{"formula": "NbNi2Sn", "sg": "#225", "case": "(110) surface plane, 13.0 Å slab", "xc": "GAM", "electronic DOS in a window of about ±0.2 eV centered on the Fermi energy [states/eV per atom]": 0.630}